Simulation summary

At the RPBE level, phosphorus at the coincidence-lattice interface between Rh(111) and the N-terminated (000-1) face of wurtzite-structure AlN (areal solute density 1/0.75 nm⁻², commensurate 4:3 surface cells, θ = 30°, ε(AlN) = -0.1%, -0.1%) (remark: the same calculation in r2SCAN missed its lab check; an idealized interface, with no sites tried inside the AlN; includes a transfer of charge that parted faces wouldn't have) shows a Rice-Wang change in the work of separation per solute atom (negative if embrittling) (solute on the AlN fracture surface) of -1.17 eV. According to DFT-PBEsol, S at the Σ3 (112)[1-10] symmetric tilt grain boundary in fcc Ir (one solute atom per 0.72 nm²) (remark: only its sign in r2SCAN was checked against measurements) has a Rice-Wang change in the work of separation per solute atom (negative if embrittling) (solute at its most stable site on either fracture surface) of -3.79 eV. According to DFT-r2SCAN, F segregant at the N-terminated W(110)/TiN(111) coincidence interface (areal solute density 1/0.99 nm⁻², commensurate 14:13 surface cells, θ = 0.8°, ε(TiN) = 0.8%, -2.2%) (remark: this method missed its lab check; an idealized interface, with no sites tried inside the TiN) has a Rice-Wang change in the work of separation per solute atom (negative if embrittling) (solute on the W fracture surface) of -3.17 eV and a change in the work of separation per area (solute on the W fracture surface) of -0.51 J/m². According to DFT-r2SCAN, B-for-Si substitution at the Ru(0001)/Si-terminated CoSi2(111) CSL interface (0.86 nm² of interface per solute atom, supercell with 7:13 surface cells, rotation angle 5.2°, in-plane strains in Ru of 2% and 2%) (remark: this method missed its lab check; an idealized interface, with no sites tried inside the Ru; the conductor would break within itself first) has a Rice-Wang change in the work of separation per solute atom (negative if embrittling) (solute on the CoSi2 fracture surface) of 0.19 eV and a change in the work of separation per area (solute on the CoSi2 fracture surface) of 0.04 J/m².